Computed values

| Formula | System | Method | Remark | Reaction energy without zero-point or thermal corrections [eV] | Gibbs reaction energy at 200 °C, all gases at 1 bar each [eV] | Gibbs reaction energy at 300 °C, all gases at 1 bar each [eV] | Gibbs reaction energy at 400 °C, all gases at 1 bar each [eV] |
|---|---|---|---|---|---|---|---|
| the reaction Rh(MeCp)(chd)(g) → Rh(s) + chd(g) + cyclo[C(CH2)CHCHCHCH](g) + 1/2 H2(g) | chd: 1,3-cyclohexadiene | rev-vdW-DF2 | this method missed its lab check, putting depositions too far uphill | 1.31 | -0.01 | -0.25 | -0.49 |